First-principles data

In2Al2N3P in Cm | HSE06 | formation energy per atom: -0.45 eV atom⁻¹